Calculated properties

Calculations on O interstitial in amorphous In-Ga-O (In:Ga = 1:5) (site optimized at q = 0 to a peroxide unit, with Ga neighbors 1.91 and 2.07 Å from one O and 1.98 and 2.29 Å from the other) with HSE06 (remark: a learned potential made the glass; not checked against measurements, and a related check on crystals missed; a single hole may be bound too weakly; one site in one model) yield a transition level below conduction band (0/-1) of 0.87 eV, a transition level below conduction band (-1/-2) of 1.39 eV, a transition level above valence band (0/-1) of 2.33 eV and a transition level above valence band (-1/-2) of 1.81 eV. Calculations on interstitial H in beta-Si3N4 (P63/m) (charge 0, spin 1/2, about C3h symmetry) with HSE06 (remark: this charge is never the stable one) yield a net spin on all the H atoms of 0.81 electrons, a net spin on all the N atoms of 0.19 electrons and a net spin on all the Si atoms of 0.00 electrons. Calculations on the reaction Hf* + 4 F* + 4 Zn(C2H5)2(g) → Hf vacancy + Hf(C2H5)4(g) + 4 ZnF(C2H5)(g) at a top Hf atom (originally bonded to 5 F and 1 O) on amorphous HfO2 with 6.7 F per nm² (1.19 nm² cell) with ωB97M-V//r2SCAN+rVV10 (remark: r2SCAN+rVV10 missed its lab check on which materials etch; one patch of a glass that a learned potential made; the surface is metastable, as it has a lower form) yield an overall reaction energy per atom removed of 9.39 eV. With r2SCAN+rVV10, we obtain for one Mo atom on free-standing monolayer 1T-SnS2 with one S vacancy in the upper face (where it lands from below) (remark: this method missed its lab check) a height above the sheet's mid-plane of -2.14 Å.